Computed values

TaNb3P2N2 (space group Pm) / GGA-PBEsol (remark: doubtful: the cell and its end members may not have kept one structure) / ΔH$_{mix}$ relative to TaNb$_3$N$_4$ (Pmm2) and TaNb$_3$P$_4$ (Pmm2) 135 meV per atom